Calculated properties

| crystal | system | method | remark | quadrupole coupling C_Q of ⁷¹Ga [MHz] |
|---|---|---|---|---|
| a-InGaZnO₄ (cooling rate 270 K/ps) | Ga atom (bonded to 4 O at 1.79 to 1.97 Å), pristine structure from quench run 7 | LAK on r2SCAN geometries | such values missed their lab check; a learned potential made the glass; the sign means little, as η is near 1 | -29.6 |